A neutral Mg atom on Ga's site in H-covered GaN(0001̄) surface (fractional H surface coverage 0.75, slab supercell with 1.05 nm² surface area per side) was studied in HSE06-D3(BJ)//r2SCAN+rVV10 (remark: r2SCAN+rVV10 missed its lab check; its electronic state is in doubt; may include the trapping of the dopant's carrier; the polar slab has an unscreened field), where its segregation energy from the 6th to the 2nd atomic layer, negative if favorable equals -1.03 eV and its segregation energy from layer 6 to layer 4, negative if favorable equals -0.68 eV.

L10 PdZn was studied in PBEsol + Boltzmann transport (remark: the same calculation in r2SCAN missed its lab check), where its electron mean free path λ along a at 295 K, from the ρλ product and the phonon-limited resistivity equals 31.5 nm, its EMFP at 295 K, ∥ c (ρλ product / phonon-limited resistivity) equals 29.0 nm, its λe along a (current-weighted, T = 295 K) equals 34.2 nm and its electron mean free path along [001], weighted by contribution to the current, at 295 K equals 31.9 nm.

a +2 charged peroxide defect (self-trapped holes) in amorphous indium gallium zinc oxide (In:Ga:Zn = 1:2:1) (on atoms within a few Å of an O site at the top of the valence band, originally bonded to Ga at 1.92 Å, Zn at 1.92 Å, Zn at 1.95 Å, In at 2.41 Å) was studied in HSE06 hybrid DFT (remark: a learned potential made the glass; not checked against measurements, and a related check on crystals missed; one site in one model), where its (0/2+) defect level below the bottom of the conduction band equals 1.35 eV and its (0/2+) defect level above the top of the valence band equals 1.21 eV.

Mo on C's site in C [Fd-3m] (net spin 1 μB at charge +1 and 2 μB at charge 0) was studied in HSE06 hybrid DFT, where its ΔQ (+1/0) equals 0.42 amu^½ Å and its maximum atomic displacement between charge states +1 and 0 equals 0.04 Å.

Within PBEsol ΔSCF on r2SCAN+rVV10 geometries, a surface O atom (bonded to H and Si, and to Hf of the adsorbate; level with the adsorbate-free surface's top heavy atom) beside the adsorbed product of the step O-HfCl2(OH)* + H2O → O-HfCl(OH)2* + HCl (earlier: HfCl4 binds at O-H and loses Cl as HCl, then H2O replaces the grafted group's Cl with OH, releasing HCl) on OH-terminated α-cristobalite SiO₂(101) bearing 4.9 single Si–OH groups per square nanometer (surface concentration Γ = 0.61 nm⁻²) (remark: its lab check passed, but had no case like this; the product may have lower forms) is found to have a binding energy Eb of the oxygen 1s level with respect to the vacuum level of the surface without adsorbates (calibrated to one measured line) of 539.59 eV and an O 1s BE shift from the substrate signal of 1.64 eV.

gaseous Rh(acac)(cod) (name: (acetylacetonato)(1,5-cyclooctadiene)rhodium) was studied in B2GP-PLYP-D3(BJ)//ωB97X-D3(BJ) (remark: not checked against measurements; the ion is at best metastable), where its electron affinity E(optimized neutral) − E(optimized anion) equals -0.04 eV and its VDE of the anion equals 0.77 eV.

CH₃C overlayer on Ru(101̄5) (slab cell with a surface area of 1.35 nm²) was studied in rev-vdW-DF2 (remark: a forced packing, past saturation), where its work function at a coverage of 12.6 per nm² equals 2.88 eV and its average net Bader charge on each adsorbate at 12.6 nm^-2 equals -0.40 e.

A free-standing 0.98 nm diameter [111] nanowire of Ag [Fm-3m] (31 atoms per repeat) was studied in r2SCAN meta-GGA, where its N(EF) equals 0.407 states/(eV atom).

Within PBEsol ΔSCF on r2SCAN geometries, the mean line of the regular N atoms inside the electrode in a stack of monoclinic HfO₂(010) sandwiched between TiN(001) electrodes with an excess of 3.7 O atoms/nm² (remark: one small model of the interface) is found to have a Fermi-level-referenced N 1s binding energy (calibrated with one measured line) of 397.37 eV.

A Ga atom (bonded to 5 O at 1.88 to 2.00 Å) in a-InGaZnO₄ (melt-quench model no. 3, without defects) was studied in r2SCAN meta-GGA (remark: such values missed their lab check; a learned potential made the glass), where its nuclear quadrupole coupling constant C_Q of ⁷¹Ga equals -7.1 MHz and its asymmetry ηQ of the quadrupole coupling tensor equals 0.41.

Within HSE06 on r2SCAN geometries, Zr on B's site at the coherent twin boundary on (111) in BN [F-43m] (a rotation twin, charge +1) (remark: not checked against measurements) is found to have a dopant segregation energy at the site closest to the fault plane, taken from the side of the polar fault with the lower dopant energy, negative values meaning segregation is favored of -0.116 eV and a minimum segregation energy over sites near the planar fault, for the side of the polar fault on which the defect has the lower energy, negative if bound to the fault of -0.599 eV.

Within rev-vdW-DF2//r2SCAN+rVV10, the reaction MoF6 → MoF5* + F* at a full inhibitor layer of 3-hexyne (bound by hexyne → C6H9* + ½ H2; 3.4 per nm²) on W(110) (clean surface) (in-plane cell area 1.48 nm²) (remark: not checked against measurements; from a constrained structure, not a true saddle; its electronic state is in doubt; the adsorbed precursor is ionized, so this holds only at about one per cell) is found to have an activation barrier relative to the adsorbed state of 0.71 eV.

The reaction [C5HF6O2]* + MoO2Cl2 → Cl* + [C5HF6O2]MoO2Cl at a full inhibitor layer of hexafluoroacetylacetone (enol) (bound by Hhfac + NH2* → C5HO2F6* + NH3; 1.7 per nm²), less one molecule per cell, on amorphous Si3N4 with 4.3 NH2 and 4.3 NH per nm² (1.16 nm² cell, gas at 10 Pa) was studied in transition-state theory on HSE06-D3(BJ)//r2SCAN+rVV10 (remark: not checked against measurements; its edge-sharing tetrahedra may be unusually reactive; one patch of a glass that a learned potential made; the slab has a lower form; with estimated vibrations), where its log10 of the first-order rate constant for reaction of the adsorbed species, in s⁻¹, at 400 °C equals -7.3.

Si-O cleavage by aqueous HF/HCl in a Si(OH)₃-OSi(OH)₃ cluster representing SiO₂ (3 extra explicit H2O, [preassociated etchant] = 1 M, associative mechanism) was studied in ωB97M-V/SMD//B3LYP-D4 (remark: this method missed its lab check), where its product complex (PC) electronic energy relative to infinitely separated reactants equals -81.5 kJ/mol.

the gas-phase reaction AsBr3 + NH3 → AsBr2(NH2) + HBr was studied in PBE0-D3(BJ) (remark: not checked against measurements; the saddle lies below the separated products; the barrier from the reactants' complex may be much higher), where its one-step enthalpic barrier at 298 K, measured from the isolated reactants equals 31.0 kJ/mol and its activation entropy at 298 K and 1 bar for a single step, relative to separated reactants equals -140 J/(mol K).

Within transition-state theory on HSE06-D3(BJ)//r2SCAN+rVV10, the reaction NH2* + H* → NH3(g) (recombinative desorption) at two neighbouring top atoms (Ga-NH2 and Ga-H) on otherwise H-terminated GaN(0001) slab with its in-plane lattice constants strained by +1.5% (fractional H surface coverage 0.75, slab supercell with 1.08 nm² surface area per side) (remark: r2SCAN+rVV10 missed its lab check on barriers; the products lie above the transition state) is found to have a log10(k/s⁻¹) at 700 °C of 5.7, a log10(k/s⁻¹) at 900 °C of 6.9 and a log10(k/s⁻¹) at 1100 °C of 7.7.